Simulation summary

Calculations on the etch step (*O)Si(OH)3 + H2O(g) → *OH + Si(OH)4(g) (H2O breaking the last Si-O back bond, with a neighbouring group of the surface as the proton's relay; once the site has reacted with 2 H2O) on amorphous Si2N2O with 1.7 NH2, 3.4 OH and 3.4 NH per nm² (at the Si that starts bonded to O at 1.62, O at 1.62, O at 1.63 and O at 1.63 Å, whose 1.62 Å bond breaks, 1.18 nm² cell) with HSE06-D3(BJ)//r2SCAN+rVV10 (remark: one patch of a glass that a learned potential made; one site of one small amorphous model; the surface is metastable, as it has a lower form) yield a calculated band gap of the thin slab before the reaction step, including surface states of 5.28 eV, a highest occupied level of the slab relative to the vacuum level before reaction of -6.52 eV and a vacuum-aligned LUMO level of the starting slab of -1.23 eV.
Calculations on the reaction CHCCCHCHO* → CHCCCHCO* + H* on Ir(100) with harmonic transition-state theory on r2SCAN+rVV10//rev-vdW-DF2 (remark: the same calculation in rev-vdW-DF2 missed its lab check on barriers) yield a lg(k$_{fwd}$/s⁻¹) at 200 °C of 7.1, a lg(k$_{fwd}$/s⁻¹) at 300 °C of 8.3, a lg(k$_{fwd}$/s⁻¹) at 400 °C of 9.1 and a log10 of the reverse rate constant in s⁻¹ at 300 °C, per site at unit coverages of 3.3.
Calculations on the surface reaction HCOOH_ads → COOH_ads + H_ads on Rh(211) with 5.6 × 10¹⁴ cm⁻² of preadsorbed Cl (1.07 nm² surface supercell) with r2SCAN+rVV10//rev-vdW-DF2 (remark: the same calculation in rev-vdW-DF2 missed its lab check on clean surfaces' barriers; the layer rearranges into a higher form than its reference, and a lower one may exist; the barrier may be too high, as the path starts above the reactants' lowest state; the slab's lower magnetic state isn't used) yield an E$_{TS}$ − E(separately adsorbed products) of 0.80 eV.
With HSE06 on r2SCAN geometries, we obtain for an O atom (bonded to 3 In at 2.08 to 2.16 Å) in In$_2$O$_3$ in the amorphous phase (defect-free, melt-quenched sample 6) (remark: such values missed their lab check; a learned potential made the glass) a C_Q (e²qQ/h) of ¹⁷O of 6.71 MHz.
With rev-vdW-DF2, we obtain for Ni(CH2CHCH)Cp adsorbed on Al-terminated Ni2Al3(10-11) (remark: this method missed its lab check; some starts fell apart, so it may be short-lived) an E$_{form}$ (ref. Ni(s), CH$_4$(g), H$_2$(g)) of 6.76 eV.
With r2SCAN molecular dynamics, we obtain for one impact of a neutral 25 eV Ar atom on rearranged form of amorphous Al2O3 with F (incident along the normal, aimed at a point 0.1 Å from the middle of the widest gap between the top atoms, on a line that passes 0.39 Å from Al 1.4 Å below the top and 1.55 Å from O 0.9 Å below the top, slab at 0 K, depths below the host's highest atom, negative above it) (remark: one trajectory, not a mean; a learned potential made the glass) a ΔPE at 241.7 fs of 7.87 eV.
With DFT (r2SCAN), we obtain for an O atom (bonded to 1 In, 1 Ga and 2 Zn; 2.88 Å from the defect) at interstitial H (charge -1; as H on metal; nearest metals In at 1.8 Å, In at 2.0 Å, Zn at 2.5 Å, Zn at 2.7 Å and In at 2.9 Å) in amorphous In-Ga-Zn oxide (In:Ga:Zn = 5:1:3) (remark: such values missed their lab check; a learned potential made the glass; usually not the lowest form at this charge) a C_Q (e²qQ/h) of ¹⁷O of -1.51 MHz and an electric field gradient asymmetry parameter of 0.61.
Calculations on the band of the C-C stretch of CH bonded to two C and Ru (mixed with the bend of CH bonded to two C and Ru; 3 modes per cell) at the reacting site before the step O-H* + O-Ru(EtCp)* → (O)2Ru* + EtCpH (earlier: Ru(EtCp)(dmpd) binds at O-H and loses dmpd as Hdmpd; dmpd = 2,4-dimethylpentadienyl) on amorphous SiO2 with 4.1 OH per nm² (1.5 nm² cell) with rev-vdW-DF2 (remark: one small patch, and a learned potential made the glass) yield an average length of the stretching bonds of 1.440 Å.
With rev-vdW-DF2, we obtain for H$_2$ adsorbed on NH-precovered Ru(0001) with 9.8 NH per nm² (1.02 nm² surface supercell) (remark: this method missed its lab check on clean surfaces) an E$_{ad}$ (negative = bound) of -0.10 eV.
With r2SCAN+rVV10//rev-vdW-DF2, we obtain for the reaction SiHCl3* → SiHCl2* + Cl* on Ni/Si-terminated NiSi(111) precovered with 2.6 PF3 per nm² (1.16 nm² cell) (remark: the same calculation in rev-vdW-DF2 missed its lab check on clean surfaces' barriers; the layer rearranges into a higher form than its reference, and a lower one may exist; the saddle is mainly another motion than the bond's breaking) an activation energy from the adsorbed reactant of 0.63 eV, an E$_{TS}$ − E(separately adsorbed products) of 2.24 eV and an apparent activation energy relative to the gas-phase reactant of 0.23 eV.
Calculations on aluminum-site scandium in InAlP$_2$ (indium aluminum phosphide) [P-4m2, no. 115] with r2SCAN with HSE06 band edges yield an only stable charge state of 0.00 e.
Calculations on a Zn atom (bonded to 4 O; 2.73 Å from the defect) at an O vacancy (charge +2; the missing O was bonded to 1 In, 2 Ga and 1 Zn; nearest metals In at 2.4 Å, Ga at 2.5 Å, Zn at 2.7 Å, Ga at 2.8 Å and Zn at 3.2 Å) in a-InGaZnO (In:Ga:Zn = 1:4:1) with DFT (r2SCAN) (remark: not checked against measurements; a learned potential made the glass; includes a lasting rearrangement of the glass; without the cell's charged background, about 0.2 eV higher per unit of positive charge; with the core hole its sign may differ) yield a Zn 1s binding energy shift in the initial-state approximation, relative to the Zn mean in the pristine film of -0.16 eV and a Zn 1s binding energy shift without final-state effects, relative to the same atom in the absence of the defect of 0.22 eV.